Calculated properties

Formula; Case; Method; Remark; Change in E_ads with respect to the pristine surface (positive = less strongly bound) [eV]
SiH3 adsorbed on Ru(10-15) already carrying 5.9 Si adatoms per square nanometre; surface cell area 1.35 nm²; r²SCAN+rVV10//rev-vdW-DF2; "the same calculation in rev-vdW-DF2 missed its lab check on clean surfaces; an adsorbed state may be short-lived"; 0.00
HCOOH adsorbed on the Rh(111) surface with 1.3 preadsorbed Cp ligands per nm²; surface cell area 1.57 nm²; RPBE//rev-vdW-DF2; "the same calculation in rev-vdW-DF2 missed its lab check on clean surfaces; an adsorbed state may be short-lived; the clean surface's cell may differ in width"; 0.06
BH3 adsorbed on Ir(111) precovered with 1.9 acac per nm²; 1.61 nm² cell, acac: acetylacetonate; rev-vdW-DF2; "this method missed its lab check on clean surfaces; the clean surface's cell may differ in width"; 0.12
Co(acac)3 adsorbed on Si-terminated CoSi2(111) precovered with 2.0 acac per nm²; 1.49 nm² cell, acac: acetylacetonate; RPBE//rev-vdW-DF2; "the same calculation in rev-vdW-DF2 missed its lab check on clean surfaces; it binds differently on the clean surface"; -0.98
MoCp(CO)2(NO) adsorbed on Mo(110) precovered with 9.1 CO per nm²; 1.75 nm² cell; RPBE//rev-vdW-DF2; "the same calculation in rev-vdW-DF2 missed its lab check on clean surfaces; an adsorbed state may be short-lived; it may split as it lands"; 2.10
MoBr4 adsorbed on Si-terminated Mo3Si(110) precovered with 7.4 Cl per nm²; 1.35 nm² cell; r²SCAN+rVV10//rev-vdW-DF2; "the same calculation in rev-vdW-DF2 missed its lab check on clean surfaces; the layer rearranges into a higher form than its reference, and a lower one may exist; it may split as it lands; it binds differently on the clean surface"; 2.45
Al(CH3)3 adsorbed at Al/Sc-terminated Al3Sc(111) with 2.5 nm⁻² of pre-adsorbed Me-amd; 2.03 nm² cell, Me-amd: N,N'-dimethylacetamidinate; r²SCAN+rVV10//rev-vdW-DF2; "the same calculation in rev-vdW-DF2 missed its lab check on clean surfaces; the layer rearranges into a higher form than its reference, and a lower one may exist; the clean surface's cell may differ in width"; 0.07